First-principles data

[r²SCAN+rVV10] Pm-3m VTc(110) on Aea2 Si2CN4(100) (remark: this method failed a lab check: work of separation): ideal work of separation (W_sep) = 2.33 J/m^2